Computed values

Within HSEsol, O replacing N in willemite-II silicon nitride (6.25% O doping) is found to have a theoretical largest energy gap near the Fermi level of 4.914 eV and a theoretical energy gap between occupied and unoccupied states of 0.000 eV. Experiment gives undoped Si3N4 (amorphous) a band gap of 5.0 eV (stoichiometric).
Within DFT-PBE, the (11-20) surface of Ga2NP (P3m1) (5.3 Å film) is found to have an ionization energy of 5.40 eV.
A neutral native Hf interstitial in HfZrO<sub>4</sub> (HZO) (P-4m2, no. 115) (24-atom host supercell) was studied in DFT-PBEsol, where its theoretical largest energy gap near the Fermi level equals 2.014 eV and its theoretical energy gap between occupied and unoccupied states equals 1.404 eV.
Neutral Li at an interstitial site in 3C-silicon carbide (F-43m, no. 216) (32-atom host supercell) was studied in r2SCAN+D3(BJ) (remark: doubtful: the moment doesn't fit the electron count, so bands are partly filled on this k-mesh), where its net magnetic moment of the simulation cell (spin only) equals 0.769 Bohr magnetons and its maximum atom-resolved spin moment equals 0.013 Bohr magnetons.